GaLuO<sub>3</sub> [Cm] / SevenNet-0 (machine-learned potential) / shear modulus (VRH average): 23.05 GPa / Hill-averaged Young's modulus: 59.56 GPa / Poisson's ratio (Voigt–Reuss–Hill average): 0.292 / isotropic aggregate V<sub>P</sub>: 3.694 km s⁻¹ / polycrystalline transverse sound velocity: 2.002 km s⁻¹ / θ<sub>D</sub> from the mean sound velocity: 259.1 K
Heusler MnCo2Si [Fm-3m] / r²SCAN / elastic modulus C<sub>12</sub>: 178.2 GPa / elastic modulus C<sub>44</sub>: 166.1 GPa / maximum spin magnetic moment on a single atom: 3.166 μB / Poisson's ratio (Voigt–Reuss–Hill average): 0.270 / isotropic aggregate V<sub>P</sub>: 7.305 km s⁻¹ / polycrystalline transverse sound velocity: 4.101 km s⁻¹; vs measured: ordered moment 3.6 μB (L21, for Mn)